Computed values

[DFT-HSE06] MnP-type palladium monosilicide [Pnma], -3.6% uniaxial strain along [001], other dimensions held: density of states N(E) averaged over approximately EF ± 0.2 eV = 0.186 states/eV per atom, total energy per atom referenced to zero strain = 17.04 meV atom⁻¹, uniaxial normal stress (compression negative) = -10.93 GPa
[vdW-DF-cx] VCr3 [Fm-3m]: density of states N(E) averaged over approximately EF ± 0.2 eV = 0.535 states/eV per atom, mean carrier speed at the Fermi energy = 5.235 10⁵ m/s